HSE06 hybrid DFT gives MgTiCu4 (Cmmm, no. 65) (cell parameters taken from MgTiAu4) (remark: without LO-TO splitting) a highest zone-center phonon of 214 cm⁻¹.

PET-OMAD-S (machine-learned potential) predicts that TiIrRhGa (I-4m2) (remark: without LO-TO splitting) has a highest zone-center phonon of 251 cm⁻¹.